{"compound": "BiSbI6", "space_group": "R3", "method": "PBE+D3(BJ)", "hole mass (harmonic mean over directions) [m_e]": 1.361, "shear modulus (Hill average) [GPa]": 6.98, "Young's modulus (Hill average) [GPa]": 17.50, "elastic constant C11 [GPa]": 25.24, "elastic constant C12 [GPa]": 7.78}
{"compound": "niobium titanium oxide NbTi3O8", "space_group": "Cmmm", "system": "point defect v_O^{×} (site 2 of 3), 24-atom host supercell, chemical potentials taken from the elemental phases", "method": "SevenNet-l3i5 (machine-learned potential)", "defect formation energy [eV]": 5.1}
{"compound": "Al4PAs3", "space_group": "Pmm2", "system": "neutral Al-on-P antisite, under -2.4% of biaxial strain in the (001) plane, 32-atom cell", "method": "DFT (PBEsol)", "mean outward shift of the defect site's first shell of neighbours [Å]": 0.112, "largest shift of a host atom [Å]": 0.328}
{"compound": "K2Sn2AsSb (11-20)", "space_group": "P3m1", "system": "8.7 Å thick film", "method": "PBE0@PBE", "electron affinity [eV]": 1.4}
{"compound": "zinc metastannate (1 0 0)", "space_group": "C2/m", "system": "19.0 Å thick film", "method": "SevenNet-0 (machine-learned potential)", "surface energy [J/m2]": 0.6}
{"compound": "SnSi4C5", "space_group": "P3m1", "system": "point defect Al_Sn, 1/7 substitution", "method": "r2SCAN meta-GGA", "remark": "doubtful: the moment doesn't fit the electron count, so bands are partly filled on this k-mesh", "net spin moment of the cell [μB]": 0.556, "largest spin moment on one atom [μB]": 0.053}
{"compound": "InScTe3", "space_group": "Cm", "system": "sheet, 1 layer", "method": "PBE+D3(BJ)", "energy of formation [eV/atom]": -0.6}
{"compound": "lithium metasilicate (1 1 0)", "space_group": "Cmc2_1", "system": "4.6 Å thick film", "method": "r2SCAN meta-GGA", "electron affinity [eV]": 2.1}